According to PET-MAD-S 1.6 (machine-learned potential), alpha-plumbic oxide (under +2.4% shear between [001] and [100]) has a strain energy E$_{s}$ of 1.314 meV per atom and a τ of 1.281 GPa.